With GAM, we obtain for TiRhCoSn(110) (F-43m) (t_film = 6.5 Å) (remark: not the ground state; doubtful) a DOS within ~0.2 eV of E_F of 0.684 states/eV per atom and a maximum site-projected spin moment of 1.161 μB.